Computed values

compound	space group	system	functional	remark	result
indium(III) phosphide (InP)	F-43m	ordered alloy with S substituting for 1 of 8 P atoms, neutral In8P7S cell of symmetry F-43m, in tension along [111], other stresses relaxed	DFT (PBEsol)	not checked against measurements; earlier instabilities weren't tested	ideal tensile strength (first peak of the true stress) 9.58 GPa; engineering tensile strain at the peak stress 13.8 %; change in the ideal tensile strength from the pure host's -23.5 %
In-Ga-O in the amorphous phase (In:Ga at. ratio 1:1)	-	Ga atom (bonded to 4 O at 1.77 to 1.90 Å), defect-free, quenched sample 5	r2SCAN meta-GGA	such values missed their lab check; a learned potential made the glass	quadrupole coupling C_Q of ⁷¹Ga 25.3 MHz; field-gradient asymmetry η 0.36
F-covered Ag(111) at a coverage of 3.5 F atoms/nm², starting from the clean surface	-	reaction HF(g) → F(surface) + 1/2 H2(g), 0.86 nm² cell	rev-vdW-DF2//r2SCAN+rVV10	r2SCAN+rVV10 missed its lab check	mean reaction energy (from zero up to this coverage) 0.18 eV
o-hafnia	Pca2_1	Si_Hf, net spin 1 μB at charge +1 and 0 μB at charge 0	DD-r2SCAN	from an extrapolated curve; such values missed their lab check	relaxation energy (charge +1, from the geometry of charge 0) 1.68 eV; Huang Rhys factor (charge +1, from the geometry of charge 0) 49
the aqueous equilibrium [CrO2(OH)2] + C3H4O4 ⇌ [CrO2(C3H3O4)(OH)] + H2O	-	ligand, in any protonation state: malonate	LC-ωPBE-D3(BJ)/SMD//B3LYP-D4 with no outer waters	not checked against measurements, and ωB97M-V/SMD's mean absolute error on binding constants is 9.3 log units	log10 of the equilibrium constant at 25 °C -4.7
hydroxylated anatase TiO2(001), with 4.7 terminal OH per nm²	-	surface O atom (bonded to Ti, and to Mg of the adsorbate; 0.3 Å below the adsorbate-free surface's top heavy atom) beside the adsorbed product of the step O-H* + MgCp2 → O-Mg(C5H5)* + CpH, coverage 0.78 per nm²	r2SCAN on r2SCAN+rVV10 geometries	the real surface's full reconstruction is left out; the product may have lower forms	Bader charge of O (ground state) -1.11 e; Bader charge of O (with the core hole, counting its charge) -0.69 e
Ge	Fd-3m	ordered alloy with Se on 1 of 16 Ge sites, neutral Ge15Se cell of symmetry F-43m, in shear on (111) along [11-2], other stresses relaxed	r2SCAN meta-GGA	not checked against measurements; earlier instabilities weren't tested; the crystal gives way abruptly	ideal shear strength (first peak of the true stress) 4.69 GPa; engineering shear strain at the peak stress 35.9 %
hexagonal tungsten carbide (WC)	P-6m2	Ar_i, most stable site, Ar takes a site of C and pushes that atom out, Ar next to 6 W and 9 C, host C displaced off the lattice sites	r2SCAN meta-GGA	rough, from a coarse k-mesh	relaxation volume 18.1 Å³
diamond cubic silicon	-	Au_Si–C_Si pair, in its lowest form at each charge	r2SCAN meta-GGA	the spin is unsure	lowest principal value of the elastic dipole (positive if it expands the crystal) (charge -1, Fermi level at the valence band top) -16.8 eV; middle principal value of the elastic dipole (positive if it expands the crystal) (charge -1, Fermi level at the valence band top) -16.8 eV; highest principal value of the elastic dipole (positive if it expands the crystal) (charge -1, Fermi level at the valence band top) -5.4 eV
SiO2(101) (α-cristobalite, 4.9 single silanols/nm²)	-	band of the Si-O stretch of OH bonded to Si (mixed with the rock of CH3 bonded to C; motion of the slab's own bonds; the higher in wavenumber of 2 such; 2 modes per cell) at the reacting site after the step O-SiMe3* + ZnEt2 → O-ZnEt* + SiMe3Et (earlier: SiMe3(NMe2) binds at O-H and loses NMe2 as HNMe2), 1.6 nm² cell	DFT (PBEsol)	not checked against measurements; the product may have lower forms; rough, from few k-points	infrared intensity (per cell, summed over both in-plane directions) 66 km/mol
AlN(0001) surface with three F atoms per four surface Al atoms	-	surface F atom (bonded to Al; level with the adsorbate-free surface's top heavy atom; F-Al 1.66 Å; one of 2 alike) beside reacted SiMe3Cl (split into C3H9Si (on F) and Cl (on Al)), coverage 1.00 per nm²	HSE06 ΔSCF on r2SCAN+rVV10 geometries	its lab check passed, but had no case like this; the slab has an unscreened polarization field; the slab's own field lowers the top's lines by roughly 0.55 eV against the substrate's; other products may be lower	core-level F 1s binding energy (from the vacuum level of the adsorbate-free surface, calibrated to one measured line) 690.25 eV
monoclinic IGZO (InGaZnO4)	P2/m	Al_Ga–Li_Zn pair, with its cations ordered, net spin 2 μB at charge +1 and 1 μB at charge 0	HISS	the pair isn't bound at some charges; such values missed their lab check	emission width at 0 K (electron capture at charge +1) 0.56 eV
Ga dangling bond back-bonded to three N atoms near the Al2O3/Al0.25Ga0.75N(0001) interface	-	0.9 Å into the Al0.25Ga0.75N from interface 1, the Ga face, (0001), of Al0.25Ga0.75N against Al2O3, total charge 0, reaction: Ga-H → bare Ga + H on a nearby anion	r2SCAN meta-GGA	one path at one site in one model; not checked against measurements	forward barrier 2.37 eV; reverse barrier 0.66 eV; reaction energy (final less initial state) 1.71 eV
adsorbed SiH2I2 → adsorbed SiH2I + adsorbed I on Co/Si-terminated CoSi(100) bearing 2.6 acac ligands per nm²	-	1.56 nm² cell, acac: acetylacetonate	harmonic transition-state theory on optB88-vdW//rev-vdW-DF2	the same calculation in rev-vdW-DF2 missed its lab check on clean surfaces' barriers; the layer rearranges into a higher form than its reference, and a lower one may exist	log10 of the backward rate constant in s⁻¹ (300 °C, per site at unit coverages) 10.3
platinum interstitial in amorphous HfO2	-	charge 0, mean over cells	r2SCAN+rVV10 on r2SCAN geometries	not checked against measurements; a learned potential made the glass; a lower path may be missing	barrier to migrate 10 Å from its lowest site 3.14 eV
reaction Ni(tmeda)Cl* → Ni(tmeda)* + Cl* on Al-terminated NiAl(100)	-	tmeda: tetramethylethylenediamine	harmonic transition-state theory on optB88-vdW//rev-vdW-DF2	the same calculation in rev-vdW-DF2 missed its lab check on barriers	log10 of the forward rate constant in s⁻¹ (200 °C) 10.9; log10 of the forward rate constant in s⁻¹ (300 °C) 11.2; log10 of the forward rate constant in s⁻¹ (400 °C) 11.4; log10 of the backward rate constant in s⁻¹ (300 °C, per site at unit coverages) 10.0